| Crystal | Symmetry | System | Method | Result |
|---|---|---|---|---|
| trinickel boride | Pnma | B–Ni antisite pair, charge: 0 | r2SCAN | energy to exchange two nearby atoms 2.95 eV |
| BaMg2Sb2 | P-3m1 | (0001) surface, ending in Mg over Sb | r2SCAN+rVV10 | surface energy 0.7 J/m2 |
| AgVOF4 | P21/c | - | r2SCAN | nearest neighbours (V–O) 1.59 Å; nearest neighbours (V–F) 1.79 Å; nearest neighbours (Ag–F) 2.34 Å |
| Sr3SnS4 | I4/mmm | (001) slab, Sr2S2 termination above SrSnS2, from the bulk band edges | HSE06 | electron affinity 1.8 eV |